Q: What does DFT (r2SCAN) give for Si_C–N_C in diamond (carbon) (charge -1, Cs symmetry, atom: the defect's Si, with 1 N and 3 C as neighbours)?
A: The largest eigenvalue of the on-site force-constant matrix (all other atoms held fixed) is 67.0 eV/Å², the intermediate principal value of the onsite force-constant tensor Φ_ii (all other atoms clamped) is 52.4 eV/Å² and the minimum principal value of the onsite force-constant tensor Φ_ii (all other atoms clamped) is 24.1 eV/Å².

Q: What does DFT (r2SCAN) give for an Ag_i center in B-niobium pentoxide (C2/c, no. 15) (remark: this charge state isn't settled)?
A: The nearest-neighbor Ag-O distance (charge state +3) is 1.98 angstrom.

Task: estimate the optB86b-vdW on r²SCAN geometries result for Zn impurity in dimolybdenum carbide (Pbcn, no. 60) (chemical potentials bounded by the elemental phases or spontaneous vacancy formation, competing compounds not considered) (remark: not checked against measurements).
Answer: equilibrium interstitial diffusion activation energy Q in the Mo-rich limit, measured from its lowest-energy site 4.06 eV and equilibrium interstitial diffusion activation energy Q in the C-rich limit, measured from its lowest-energy site 4.34 eV

Q: What does ωB97M-V//r²SCAN+rVV10 give for the reaction O-H* + O-Ga(OH)2* → (O)2Ga(OH)* + H2O (condensation; following O-H* + GaMe3 → O-GaMe2* + CH4 and then O-GaMe2* + H2O → O-GaMe(OH)* + CH4 and then O-GaMe(OH)* + H2O → O-Ga(OH)2* + CH4; the grafted Ga is bonded to one O and one OH of the surface) on hydroxylated β-Ga2O3(010) with a terminal-OH coverage of 5.8 per nm² and a bridging-OH coverage of 5.8 per nm² (lateral cell area of 1.37 nm²) (remark: not checked against measurements)?
A: The ΔE_rxn (separated products, best site found) is 1.19 eV.

Task: estimate the DFT (r2SCAN) result for a Ga atom (bonded to 4 O; 3.87 Å from the defect) at an O vacancy (charge +2; the missing O was bonded to 1 In, 1 Ga and 1 Zn; nearest metals In at 2.1 Å, Ga at 2.4 Å, Zn at 2.7 Å, Ga at 3.6 Å and Ga at 3.7 Å) in non-crystalline InGaZnO4 formed by cooling at 3 kelvin per picosecond (remark: such values missed their lab check; a learned potential made the glass; includes a lasting rearrangement of the glass; the sign means little, as η is near 1).
Answer: ⁷¹Ga quadrupolar coupling constant C_Q -13.6 MHz and quadrupole asymmetry parameter η 0.92

Q: What does DFT (r2SCAN) give for MgZnO2 (Pmc21) with W on 6.25% of the Zn sites (1.3×10²¹ cm⁻³) (ordered alloy, periodic array of neutral dopants, at the undoped r2SCAN lattice, site symmetry 1, no spin-orbit coupling) (remark: not checked against measurements; another form is close in energy, and other methods may prefer it)?
A: The mean energy of the second-lowest majority-spin W d level in the conduction band above the valence band edge is 4.70 eV, the lower edge of the second-lowest majority-spin W d resonance in the conduction band relative to the valence band maximum is 4.57 eV, the top of the second-lowest majority-spin W d-derived conduction-band level, measured from the valence band maximum is 4.96 eV, the filling of the second-lowest majority-channel W d resonance in the conduction band is 0.0 % and the second-lowest majority-spin W d conduction-band level weight on W is 48 %.

Q: What does DFT (r2SCAN) give for scandium at a coherent Σ3 (111)[1-10] twin boundary in face-centered cubic copper (Cu-site substitution, solute areal density 3.01 nm⁻²) (remark: the solute's site lies off the boundary plane)?
A: The shortest scandium-copper distance is 2.53 angstrom, the Q_Bader of solute Sc is 1.49 e and the solute-induced expansion normal to the boundary (relative to the clean boundary) is 0.16 angstrom.

Q: What does harmonic transition-state theory on r²SCAN+rVV10//rev-vdW-DF2 give for the dissociation of adsorbed AlH(CH3)2 into adsorbed AlH(CH3) and CH3 on the Al-terminated Al3Ti(110) surface precovered with 17.1 aluminum atoms per nm² (lateral cell area: 1.4 nm²) (remark: the same calculation in rev-vdW-DF2 missed its lab check on clean surfaces' barriers; the barrier may be too high, as the path starts above the reactants' lowest state)?
A: The log10 of the forward rate constant in s⁻¹ at 200 °C is 8.8, the log10 of the forward rate constant in s⁻¹ at 300 °C is 9.3, the log10 of the forward rate constant in s⁻¹ at 400 °C is 9.7, the lg(k_rev/s⁻¹) at 300 °C, site-normalised, unit coverages is 10.1 and the log10 of the reactive sticking probability at 300 °C is 0.0.

Task: estimate the r²SCAN-D4//ωB97X-D3(BJ) result for the homogeneous gas reaction in which Hf(CH3O)4 and SiH2Cl2 swap ligands to yield Hf(CH3O)3Cl and SiH2ClOCH3 (remark: not checked against measurements).
Answer: enthalpy change from reactants to products at 298 K -53.2 kJ mol⁻¹

Q: What does DFT (r2SCAN) give for an O atom (bonded to 2 Ga and 1 Zn; 3.89 Å from the defect) at interstitial H (charge +1; as a hydroxyl; nearest metals Ga at 2.3 Å, Ga at 2.4 Å, Ga at 2.6 Å, Zn at 2.6 Å and Zn at 3.0 Å) in amorphous Ga-Zn mixed oxide with a molar Ga-to-Zn ratio of 2:1 (remark: such values missed their lab check; a learned potential made the glass)?
A: The ¹⁷O NMR quadrupolar coupling parameter C_Q is 5.71 MHz and the quadrupole asymmetry parameter η is 0.41.

Task: estimate the HSE06 on r²SCAN geometries result for a Zn atom (bonded to 5 O; to 4 O without the defect; 3.70 Å from the defect) at an O vacancy with one H 2.6 Å away (charge +1; as H on metal; the missing O was bonded to 1 In and 3 Zn; the metals nearest to the vacant site are Zn at 2.4 Å, Zn at 2.6 Å, Zn at 2.7 Å, In at 2.9 Å and Zn at 3.1 Å) in amorphous In-Zn mixed oxide with a molar In-to-Zn ratio of 1:5 (remark: such values missed their lab check; a learned potential made the glass; includes a lasting rearrangement of the glass).
Answer: QCC C_Q for Zn-67 -24.8 MHz

Task: estimate the r²SCAN with half a core hole result for an O atom (neighbours Ga at 1.91 Å (which has 5 O), In at 2.08 Å (5 O), In at 2.13 Å (5 O)) in amorphous In-Ga mixed oxide with a molar In-to-Ga ratio of 1:1 (pristine, quenched model 5, 1 eV broadening, energies calibrated against the measured ZnO peak) (remark: not checked against measurements; a learned potential made the glass).
Answer: O K-edge absorption cross section at the 1st of 3 peaks 0.80 Mb, σ_peak (O K-edge, 2nd of 3 peaks) 0.98 Mb and O K-edge XAS peak height (absolute cross section, 3rd of 3 peaks) 0.85 Mb